{"formula": "a-InGaZnO4 (cooling rate 270 K/ps)", "case": "Ga atom (neighbours O at 1.81, 1.82, 1.84 and 1.93 Å; nearest metal Ga at 2.90 Å; 2.45 Å from the defect) at interstitial H (charge +1; as a hydroxyl; nearest metals Ga at 2.5 Å, Zn at 2.5 Å, Ga at 2.7 Å, Ga at 3.4 Å and In at 3.4 Å)", "xc": "HSE06 ΔSCF on r²SCAN geometries", "remark": "not checked against measurements; a learned potential made the glass; without the cell's charged background, about 0.2 eV higher per unit of positive charge", "core-level Ga 2p binding-energy shift (relative to its element's mean in the defect-free film) [eV]": 0.56}